{"formula": "PdCd6", "sg": "Cmcm", "xc": "r2SCAN meta-GGA", "D_calc [g/cm3]": 9.02, "energy relative to the most stable decomposition products [meV/atom]": 8, "cohesive energy Ec [eV atom⁻¹]": 1.68, "density of states at the Fermi energy [per eV per atom]": 0.28}
{"formula": "Sc3Ti5N8", "sg": "R-3m", "xc": "r2SCAN meta-GGA", "D_calc [g/cm3]": 5.01, "energy relative to the most stable decomposition products [meV/atom]": 8, "cohesive energy Ec [eV atom⁻¹]": 6.63, "density of states at the Fermi energy [per eV per atom]": 0.36}
{"formula": "ScHfRuRh", "sg": "F-43m", "xc": "r2SCAN meta-GGA", "D_calc [g/cm3]": 10.64, "energy relative to the most stable decomposition products [meV/atom]": 43, "cohesive energy Ec [eV atom⁻¹]": 6.46, "density of states at the Fermi energy [per eV per atom]": 0.26}
{"formula": "Na4Ni5O10", "sg": "P-1", "xc": "r2SCAN+U", "D_calc [g/cm3]": 4.70, "energy relative to the most stable decomposition products [meV/atom]": 0}
{"formula": "KMgBi", "sg": "P4/nmm", "xc": "r2SCAN meta-GGA", "D_calc [g/cm3]": 4.48, "energy relative to the most stable decomposition products [meV/atom]": -148, "cohesive energy Ec [eV atom⁻¹]": 2.24}
{"formula": "Pb3GeO5", "sg": "P21", "xc": "r2SCAN+rVV10", "D_calc [g/cm3]": 8.63, "energy relative to the most stable decomposition products [meV/atom]": -6, "cohesive energy Ec [eV atom⁻¹]": 4.58}
{"formula": "CaCr4C4", "sg": "I4/m", "xc": "r2SCAN meta-GGA", "D_calc [g/cm3]": 5.06, "energy relative to the most stable decomposition products [meV/atom]": 11, "cohesive energy Ec [eV atom⁻¹]": 5.24, "density of states at the Fermi energy [per eV per atom]": 0.36}
{"formula": "Mg4CdSe5", "sg": "P3m1", "xc": "r2SCAN+rVV10", "D_calc [g/cm3]": 3.78, "energy relative to the most stable decomposition products [meV/atom]": 17, "cohesive energy Ec [eV atom⁻¹]": 3.52}
{"formula": "Sc2SnTe", "sg": "Cmcm", "xc": "r2SCAN meta-GGA", "D_calc [g/cm3]": 5.68, "cohesive energy Ec [eV atom⁻¹]": 4.40, "density of states at the Fermi energy [per eV per atom]": 0.514}
{"formula": "Sc7Cu2Te2", "sg": "Imm2", "xc": "r2SCAN meta-GGA", "D_calc [g/cm3]": 4.76, "energy relative to the most stable decomposition products [meV/atom]": 18, "cohesive energy Ec [eV atom⁻¹]": 4.28, "density of states at the Fermi energy [per eV per atom]": 0.76}
{"formula": "Ti2V2C3", "sg": "C2/c", "xc": "r2SCAN meta-GGA", "D_calc [g/cm3]": 5.14, "energy relative to the most stable decomposition products [meV/atom]": 17, "cohesive energy Ec [eV atom⁻¹]": 6.74, "density of states at the Fermi energy [per eV per atom]": 0.46}
{"formula": "Dy3Sc2S7", "sg": "C2/m", "xc": "r2SCAN meta-GGA", "D_calc [g/cm3]": 5.25, "energy relative to the most stable decomposition products [meV/atom]": 7, "density of states at the Fermi energy [per eV per atom]": 0.11}